Formula & Method & Density [g/cm³] & Energy above competing phases [meV/atom] & Cohesive energy [eV/atom] & States at Fermi level [per eV per atom] & experimental value \\
\hline
1T-zirconium(IV) telluride & PBE & 5.96 & -57 & 4.57 & 0.29 & density = 6.38 g/cm³, cohesive energy = 4.58 eV per atom (heats of formation) \\